compound; symmetry; case; method; result; measured
Sr2CN2F2; P-3m1, No. 164; -; HSE06 hybrid DFT; computed band gap 5.00 eV; -
Zn2Sn2SbAs3; C2; -; r2SCANh; computed band gap 0.59 eV; -
Zr3ScN4; C2/m, No. 12; (31-1) slab; r2SCAN meta-GGA; E_vac − E_F 2.02 eV; -
Cu2ZnGeTeS3; Cm; -; r2SCAN meta-GGA; E_form -0.44 eV atom⁻¹; -
Ca4N2S; Pnma, No. 62; -; r2SCAN+rVV10; V/N 18.4 Å³ per atom; -
monoclinic silver antimony sulfide; C2/c, No. 15; -; r2SCAN+rVV10; "theoretical density 5.25 g/cm3; signed distance to the hull of all other phases (positive above) -4 meV atom⁻¹; cohesive energy 3.29 eV atom⁻¹"; density 5.25 g/cm³ (miargyrite, specific gravity of mineral)
Ra3RuO6; C2/m; (11-2) surface; r2SCAN meta-GGA; surface formation energy 0.55 J/m2; -
alpha-alumina; R-3c, No. 167; -; r2SCAN+rVV10; E_form -3.37 eV atom⁻¹; formation enthalpy -1669.8 kJ/mol (α (corundum), 298 K)
BaSe2S; P-421m; -; diffusion Monte Carlo on cohesion (with LDA's fixed nodes, against r2SCAN+rVV10); DMC correction to E_coh -0.19 eV atom⁻¹; -
MnCd2Te3; P3m1, No. 156; -; r2SCAN+rVV10; "theoretical density 5.48 g/cm3; signed distance to the hull of all other phases (positive above) 14 meV atom⁻¹; cohesive energy 2.78 eV atom⁻¹"; -
W3Ti; Immm, No. 71; -; r2SCAN meta-GGA; E_form -0.06 eV atom⁻¹; -
Sr3Al3N5; P-1; -; r2SCAN meta-GGA; computed band gap 2.70 eV; -